Computed values

[SevenNet-0 (machine-learned potential)] cubic BaTiO3 in Pm-3m: total energy with respect to the Pm structure = 13.27 meV atom⁻¹
[PET-MAD-S 1.6 (machine-learned potential)] SiC in P63/mmc: total energy with respect to the Pm structure = -115.1 meV atom⁻¹
[PET-OMat-S (machine-learned potential)] 2H-SiGe: total energy with respect to the Pm structure = 12.64 meV atom⁻¹
[PBEsol] TaNbCN in Amm2, initial space group Amm2: total energy with respect to the Pm structure = 5.65 meV atom⁻¹
[MACE-MPA-0 (machine-learned potential)] K2TaNbO6 in P4/mmm: total energy with respect to the Pm structure = 3.78 meV atom⁻¹
[PBEsol] MgZnO2 in R-3m: total energy with respect to the Pm structure = -1.70 meV atom⁻¹